First-principles data

Cs2PrTe2I [P-3m1] by r²SCAN+rVV10 → vertical energy gap from the conduction band edge to the next band up 1.75 eV, closest approach in energy of the top valence band to the next lower band around the VBM 0.00 eV, smallest principal effective mass of holes 0.50 mₑ, energy separation between the VBM and the opposite-spin valence band edge 0.00 eV, splitting between the top two valence bands at the VBM 0.00 eV
gallium(III) arsenate (GaAsO4) [Cmcm] by r²SCAN+rVV10 → vertical energy gap from the conduction band edge to the next band up 2.81 eV, closest approach in energy of the top valence band to the next lower band around the VBM 0.19 eV, smallest principal effective mass of holes 0.84 mₑ, hole effective mass in the heaviest direction 9.67 mₑ, energy separation between the VBM and the opposite-spin valence band edge 0.00 eV, splitting between the top two valence bands at the VBM 0.58 eV
ZnBeO2 [Pmc2_1] by DFT-r2SCAN → vertical energy gap from the conduction band edge to the next band up 3.76 eV, closest approach in energy of the top valence band to the next lower band around the VBM 0.18 eV, smallest principal effective mass of holes 0.72 mₑ, hole effective mass in the heaviest direction 4.88 mₑ, energy separation between the VBM and the opposite-spin valence band edge 0.00 eV, splitting between the top two valence bands at the VBM 0.23 eV
ferroelectric LiTaO3 [R3c] by r²SCAN+rVV10 → vertical energy gap from the conduction band edge to the next band up 0.00 eV, closest approach in energy of the top valence band to the next lower band around the VBM 0.00 eV, smallest principal effective mass of holes 2.82 mₑ, hole effective mass in the heaviest direction 3.28 mₑ, energy separation between the VBM and the opposite-spin valence band edge 0.00 eV, splitting between the top two valence bands at the VBM 0.03 eV
SbO(SO4)F [P2_1/c] by r²SCAN+rVV10 → vertical energy gap from the conduction band edge to the next band up 0.64 eV, closest approach in energy of the top valence band to the next lower band around the VBM 0.00 eV, smallest principal effective mass of holes 8.63 mₑ, hole effective mass in the heaviest direction 40.29 mₑ, energy separation between the VBM and the opposite-spin valence band edge 0.00 eV, splitting between the top two valence bands at the VBM 0.12 eV
clinopyroxene magnesium metagermanate [C2/c] by r²SCAN+rVV10 → vertical energy gap from the conduction band edge to the next band up 2.23 eV, closest approach in energy of the top valence band to the next lower band around the VBM 0.44 eV, smallest principal effective mass of holes 0.91 mₑ, hole effective mass in the heaviest direction 7.49 mₑ, energy separation between the VBM and the opposite-spin valence band edge 0.00 eV, splitting between the top two valence bands at the VBM 0.60 eV
calcium metagermanate (CaGeO3) [I4_1/a] by DFT-r2SCAN → vertical energy gap from the conduction band edge to the next band up 1.78 eV, closest approach in energy of the top valence band to the next lower band around the VBM 0.00 eV, smallest principal effective mass of holes 6.20 mₑ, hole effective mass in the heaviest direction 16.14 mₑ, energy separation between the VBM and the opposite-spin valence band edge 0.00 eV, splitting between the top two valence bands at the VBM 0.00 eV
YAgScGaO5 [P31m] by DFT-r2SCAN → vertical energy gap from the conduction band edge to the next band up 1.30 eV, closest approach in energy of the top valence band to the next lower band around the VBM 0.00 eV, smallest principal effective mass of holes 2.26 mₑ, energy separation between the VBM and the opposite-spin valence band edge 0.00 eV, splitting between the top two valence bands at the VBM 0.00 eV
RbAg2VO4 [I-42m] by r²SCAN+rVV10 → vertical energy gap from the conduction band edge to the next band up 1.20 eV, closest approach in energy of the top valence band to the next lower band around the VBM 0.62 eV, smallest principal effective mass of holes 0.81 mₑ, hole effective mass in the heaviest direction 1.84 mₑ, energy separation between the VBM and the opposite-spin valence band edge 0.00 eV, splitting between the top two valence bands at the VBM 0.90 eV
Na2HgF4 [Fd-3m] by r²SCAN+rVV10 → vertical energy gap from the conduction band edge to the next band up 2.27 eV, closest approach in energy of the top valence band to the next lower band around the VBM 0.00 eV, smallest principal effective mass of holes 5.09 mₑ, hole effective mass in the heaviest direction 5.09 mₑ, energy separation between the VBM and the opposite-spin valence band edge 0.00 eV, splitting between the top two valence bands at the VBM 0.00 eV
LiGaAlSbO6 [Pna2_1] by r²SCAN+rVV10 → vertical energy gap from the conduction band edge to the next band up 1.82 eV, closest approach in energy of the top valence band to the next lower band around the VBM 0.00 eV, smallest principal effective mass of holes 5.57 mₑ, hole effective mass in the heaviest direction 23.02 mₑ, energy separation between the VBM and the opposite-spin valence band edge 0.00 eV, splitting between the top two valence bands at the VBM 0.14 eV
GaBrCl2 [Fddd] by r²SCAN+rVV10 → vertical energy gap from the conduction band edge to the next band up 0.00 eV, closest approach in energy of the top valence band to the next lower band around the VBM 0.00 eV, smallest principal effective mass of holes 0.68 mₑ, hole effective mass in the heaviest direction 4.98 mₑ, energy separation between the VBM and the opposite-spin valence band edge 0.00 eV, splitting between the top two valence bands at the VBM 0.11 eV
Cd(OH)Cl [P63mc] by r²SCAN+rVV10 → vertical energy gap from the conduction band edge to the next band up 2.24 eV, closest approach in energy of the top valence band to the next lower band around the VBM 0.00 eV, smallest principal effective mass of holes 1.84 mₑ, hole effective mass in the heaviest direction 3.30 mₑ, energy separation between the VBM and the opposite-spin valence band edge 0.00 eV, splitting between the top two valence bands at the VBM 0.00 eV
SrPr2Sc2O7 [Cmc2_1] by r²SCAN+rVV10 → vertical energy gap from the conduction band edge to the next band up 0.28 eV, closest approach in energy of the top valence band to the next lower band around the VBM 0.00 eV, smallest principal effective mass of holes 0.97 mₑ, hole effective mass in the heaviest direction 12.9 mₑ, energy separation between the VBM and the opposite-spin valence band edge 0.00 eV, splitting between the top two valence bands at the VBM 0.05 eV
Mg5Zn7O12 [Pm] by r²SCAN+rVV10 → vertical energy gap from the conduction band edge to the next band up 2.84 eV, closest approach in energy of the top valence band to the next lower band around the VBM 0.00 eV, smallest principal effective mass of holes 3.55 mₑ, hole effective mass in the heaviest direction 4.29 mₑ, energy separation between the VBM and the opposite-spin valence band edge 0.00 eV, splitting between the top two valence bands at the VBM 0.00 eV
Ga(NH2)F2 [P2_12_12_1] by DFT-r2SCAN → vertical energy gap from the conduction band edge to the next band up 2.41 eV, closest approach in energy of the top valence band to the next lower band around the VBM 0.12 eV, smallest principal effective mass of holes 1.11 mₑ, hole effective mass in the heaviest direction 3.87 mₑ, energy separation between the VBM and the opposite-spin valence band edge 0.00 eV, splitting between the top two valence bands at the VBM 0.34 eV
CaSnF6 [P4_2/m] by DFT-r2SCAN → vertical energy gap from the conduction band edge to the next band up 1.05 eV, closest approach in energy of the top valence band to the next lower band around the VBM 0.02 eV, smallest principal effective mass of holes 1.92 mₑ, hole effective mass in the heaviest direction 14.37 mₑ, energy separation between the VBM and the opposite-spin valence band edge 0.00 eV, splitting between the top two valence bands at the VBM 0.08 eV
Li3Cu2Al5S10 [I-42d] by DFT-r2SCAN → vertical energy gap from the conduction band edge to the next band up 0.29 eV, closest approach in energy of the top valence band to the next lower band around the VBM 0.00 eV, smallest principal effective mass of holes 4.08 mₑ, energy separation between the VBM and the opposite-spin valence band edge 0.00 eV, splitting between the top two valence bands at the VBM 0.07 eV
indium orthoarsenate (InAsO4) [P2_1/c] by r²SCAN+rVV10 → vertical energy gap from the conduction band edge to the next band up 3.12 eV, closest approach in energy of the top valence band to the next lower band around the VBM 0.00 eV, smallest principal effective mass of holes 2.09 mₑ, hole effective mass in the heaviest direction 10.67 mₑ, energy separation between the VBM and the opposite-spin valence band edge 0.00 eV, splitting between the top two valence bands at the VBM 0.12 eV
Ag20Bi3RuF32 [I-4] by DFT-r2SCAN → vertical energy gap from the conduction band edge to the next band up 0.62 eV, minimum energy separation to the next conduction band for states near the CBM 0.23 eV, magnitude of the exchange splitting of the conduction band edge 0.20 eV, smallest principal effective mass of holes 21.81 mₑ, splitting between the top two valence bands at the VBM 0.00 eV, closest approach in energy of the top valence band to the next lower band around the VBM 0.00 eV
Al2TeO6 [P42/mnm] by r²SCAN+rVV10 → vertical energy gap from the conduction band edge to the next band up 0.84 eV, closest approach in energy of the top valence band to the next lower band around the VBM 0.52 eV, smallest principal effective mass of holes 1.23 mₑ, hole effective mass in the heaviest direction 1.74 mₑ, energy separation between the VBM and the opposite-spin valence band edge 0.00 eV, splitting between the top two valence bands at the VBM 0.85 eV
ZnBe2S3 [P6_1] by DFT-r2SCAN → vertical energy gap from the conduction band edge to the next band up 0.04 eV, closest approach in energy of the top valence band to the next lower band around the VBM 0.00 eV, smallest principal effective mass of holes 1.12 mₑ, hole effective mass in the heaviest direction 1.41 mₑ, energy separation between the VBM and the opposite-spin valence band edge 0.00 eV, splitting between the top two valence bands at the VBM 0.00 eV
GeTeO5 [P21/c] by r²SCAN+rVV10 → vertical energy gap from the conduction band edge to the next band up 1.73 eV, closest approach in energy of the top valence band to the next lower band around the VBM 0.00 eV, smallest principal effective mass of holes 2.86 mₑ, hole effective mass in the heaviest direction 6.87 mₑ, energy separation between the VBM and the opposite-spin valence band edge 0.00 eV, splitting between the top two valence bands at the VBM 0.08 eV
TlHo3(AsO4)4 [Pmmn] by r²SCAN+rVV10 → vertical energy gap from the conduction band edge to the next band up 0.31 eV, closest approach in energy of the top valence band to the next lower band around the VBM 0.00 eV, smallest principal effective mass of holes 2.21 mₑ, hole effective mass in the heaviest direction 7.95 mₑ, energy separation between the VBM and the opposite-spin valence band edge 0.00 eV, splitting between the top two valence bands at the VBM 0.20 eV
orthorhombic bismuth metasilicate [Cmc2_1] by DFT-r2SCAN → vertical energy gap from the conduction band edge to the next band up 1.08 eV, closest approach in energy of the top valence band to the next lower band around the VBM 0.44 eV, smallest principal effective mass of holes 0.74 mₑ, hole effective mass in the heaviest direction 5.28 mₑ, energy separation between the VBM and the opposite-spin valence band edge 0.00 eV, splitting between the top two valence bands at the VBM 0.57 eV
GaVI2Br [Pnma] by r²SCAN+rVV10 → vertical energy gap from the conduction band edge to the next band up 0.01 eV, closest approach in energy of the top valence band to the next lower band around the VBM 0.00 eV, smallest principal effective mass of holes 2.41 mₑ, hole effective mass in the heaviest direction 21.96 mₑ, energy separation between the VBM and the opposite-spin valence band edge 0.00 eV, splitting between the top two valence bands at the VBM 0.03 eV
GaOF [Pnma] by DFT-r2SCAN → vertical energy gap from the conduction band edge to the next band up 2.01 eV, closest approach in energy of the top valence band to the next lower band around the VBM 0.00 eV, smallest principal effective mass of holes 0.93 mₑ, hole effective mass in the heaviest direction 13.73 mₑ, energy separation between the VBM and the opposite-spin valence band edge 0.00 eV, splitting between the top two valence bands at the VBM 0.08 eV
Ga3Al2O6(AsO4) [Pmn2_1] by r²SCAN+rVV10 → vertical energy gap from the conduction band edge to the next band up 1.87 eV, closest approach in energy of the top valence band to the next lower band around the VBM 0.00 eV, smallest principal effective mass of holes 3.97 mₑ, hole effective mass in the heaviest direction 17.26 mₑ, energy separation between the VBM and the opposite-spin valence band edge 0.00 eV, splitting between the top two valence bands at the VBM 0.14 eV
cadmium hydroxide fluoride (Cd(OH)F) [Pnma] by r²SCAN+rVV10 → vertical energy gap from the conduction band edge to the next band up 2.15 eV, closest approach in energy of the top valence band to the next lower band around the VBM 0.00 eV, smallest principal effective mass of holes 0.70 mₑ, hole effective mass in the heaviest direction 41.27 mₑ, energy separation between the VBM and the opposite-spin valence band edge 0.00 eV, splitting between the top two valence bands at the VBM 0.04 eV
PbGaF7 [P2_1/c] by r²SCAN+rVV10 → vertical energy gap from the conduction band edge to the next band up 1.00 eV, closest approach in energy of the top valence band to the next lower band around the VBM 0.00 eV, smallest principal effective mass of holes 12.80 mₑ, hole effective mass in the heaviest direction 49.31 mₑ, energy separation between the VBM and the opposite-spin valence band edge 0.00 eV, splitting between the top two valence bands at the VBM 0.01 eV
magnesium dicarbide (MgC2) [P4_2/mnm] by r²SCAN+rVV10 → vertical energy gap from the conduction band edge to the next band up 2.90 eV, closest approach in energy of the top valence band to the next lower band around the VBM 0.00 eV, smallest principal effective mass of holes 1.15 mₑ, hole effective mass in the heaviest direction 1.74 mₑ, energy separation between the VBM and the opposite-spin valence band edge 0.00 eV, splitting between the top two valence bands at the VBM 0.00 eV
Ac6WO12 [R-3] by r²SCAN+rVV10 → vertical energy gap from the conduction band edge to the next band up 0.20 eV, closest approach in energy of the top valence band to the next lower band around the VBM 0.00 eV, smallest principal effective mass of holes 4.83 mₑ, hole effective mass in the heaviest direction 9.38 mₑ, energy separation between the VBM and the opposite-spin valence band edge 0.00 eV, splitting between the top two valence bands at the VBM 0.13 eV